DFT results

crystal; symmetry; system; method; specific surface energy [J/m^2]
Au5Ag4Al; P4/mmm; (1 1 0) slab, 6.2 Å film; EAM (force field); 1.02
MgAu2AgAl2; P-3m1; (10-10) slab, 11.6 Å film; PET-OMat-S (machine-learned potential); 1.02